Computed values

r2SCAN-L predicts that La$_{4}$Y$_{2}$O$_{9}$ (C2/m) (element: O) has a variation of the mean oxygen-17 nuclear shielding with relative volume of -0.47 ppm per % and a largest ¹⁷O shielding span Ω of 404 ppm.
r2SCAN-L gives MgSi(BO3)2 (R-3) (element: O) a variation of the mean oxygen-17 nuclear shielding with relative volume of -0.97 ppm per % and a largest ¹⁷O shielding span Ω of 131 ppm.